Simulation summary

[r2SCAN] SrCaMn2O2S2 (P3m1): calculated E_gap = 2.28 eV
[r2SCAN] Mg2O5S (I4_1/amd, no. 141), no spin: calculated minimum vertical gap between the valence and conduction bands = 5.50 eV